Compound, Space group, Theory, Remark, Result, measured
Mg/Ge (111) metal-semiconductor junction, -, r2SCAN meta-GGA, -, specific interfacial energy 0.147 J/m², -
GdNbO4 (110) (C2/c)/SnO2 (100) (P4_2/mnm) heterojunction, -, r2SCAN+rVV10 with HSE06 band edges, 4f levels left out, barrier height for holes going from GdNbO4 to SnO2 1.10 eV; barrier height for electrons going from SnO2 to GdNbO4 3.43 eV, -
hexagonal Y2O3, P-3m1, r2SCAN meta-GGA, -, lattice mismatch strain on Si(111) (best symmetry-preserving match) 5.3 %; MCIA on the silicon (111) substrate for mismatch up to 2% 154 Å²; misfit strain for the best simple symmetry-preserving match to Si(111) 5.3 %; ε_misfit on Si(111) (best simple lattice match) 5.3 %, -
PtSi/GaAs (110) metal-semiconductor junction, -, r2SCAN with HSE06 band edges, this method failed a lab check: a barrier's change between two contacts on one III–V crystal; this method failed a lab check: a barrier's change between two nitrides or other such compounds on Si or Ge, ΦBn 0.652 eV; ΦBp 0.574 eV, -
BaThN2, P6_3/mmc, r2SCAN meta-GGA, -, density 8.40 g/cm³; formation energy with respect to competing phases -91 meV/atom; atomization energy per atom 5.80 eV atom⁻¹, -
Hf3Si2 on BP(001), -, r2SCAN with HSE06 band edges, this method failed a lab check: a barrier's change between two contacts on one III–V crystal; this method failed a lab check: a barrier's change between two nitrides or other such compounds on Si or Ge, ΦBn 0.891 eV; ΦBp 1.06 eV, -
"B6O (0001) (R-3m) with a MoSi2 (110) (I4/mmm) overlayer, lattice match 3", -, r2SCAN+rVV10, this method failed a lab check: work of separation, ideal work of separation (W_sep) 3.20 J/m², -
GaP (110) (F-43m)/Si (110) (Fd-3m) heterojunction, -, r2SCAN+rVV10 with HSE06 band edges, -, barrier height for holes going from GaP to Si -0.386 eV; barrier height for electrons going from Si to GaP 0.711 eV, "the interface of Si with GaP: valence band offset 0.8 eV (Si's edge is the higher, no intralayer), conduction band offset 0.33 eV (in size, (110) face, amorphous or crystalline Si on GaP(110), photoemission)"